At the harmonic transition-state theory on RPBE//rev-vdW-DF2 level, the reaction SiH3Cl* → SiH3* + Cl* on Co/Si-terminated CoSi(100) precovered with 3.4 CH2CHCH2 per nm² (1.17 nm² cell) (remark: the layer rearranges into a higher form than its reference, and a lower one may exist) shows a lg(k_rev/s⁻¹) at 300 °C, site-normalised, unit coverages of 2.9 and a decadic logarithm of the reactive sticking coefficient at 300 °C in the absence of blocking by the layer of -16.4.
At the harmonic transition-state theory on r2SCAN+rVV10//rev-vdW-DF2 level, SiH2F* → SiH2* + F* on the Ni/Si-terminated NiSi(010) surface (lattice parameters b < a < c) (remark: the same calculation in rev-vdW-DF2 missed its lab check on barriers) shows a lg(k_rev/s⁻¹) at 300 °C, site-normalised, unit coverages of 3.7.